Computed values

Mn$_2$As (dimanganese arsenide) in #129 was studied in DFT-r2SCAN, where its energy of formation equals -0.36 eV per atom.
Within DFT-PBEsol, ThMg$_2$CrC$_2$N$_2$ in #194 is found to have a density of 6.55 g/cm³, an energy above competing phases of 256 meV/atom and a states at Fermi level of 0.10 per eV per atom.